Calculations on H_i in low-density a-InGaZnO4 (ρ = 5.53 g/cm³) (site mean) with HSE06 (relaxed in HSE06) (remark: a learned potential made the glass; not checked against measurements; some of its traps are shallow in r2SCAN, and may ionise in a larger cell) yield an energy as a hydroxyl beside two trapped electrons less that as a hydride (charge -1) of -0.50 eV.